First-principles data

- ZrMoN2 [P3m1]: DFT-PBEsol heat of formation -1.12 eV atom⁻¹
- SrCaCr2O8 [No. 119]: SCAN+rVV10 heat of formation -2.53 eV atom⁻¹
- BaRhRuSn2 [No. 129]: DFT (LDA) (remark: doubtful: it includes the strain energy of another functional's geometry) heat of formation -0.34 eV atom⁻¹
- B2 MgLa: DFT-HSE06 heat of formation -0.16 eV atom⁻¹ [lab value: formation enthalpy -24.3 kJ/mol, or -0.126 eV/atom (298 K)]
- copper(II) hexafluorosilicate [No. 148]: OFR2 (remark: doubtful: it includes the strain energy of another functional's geometry) heat of formation -2.46 eV atom⁻¹
- Ti6TlInN2 [No. 123]: WC (remark: doubtful: it includes the strain energy of another functional's geometry) heat of formation -1.03 eV atom⁻¹
- WRe4Al [F-43m]: DFT-r2SCAN heat of formation 0.29 eV atom⁻¹
- Ba4Mg3Cu [No. 123]: DFT-PBEsol heat of formation 0.00 eV atom⁻¹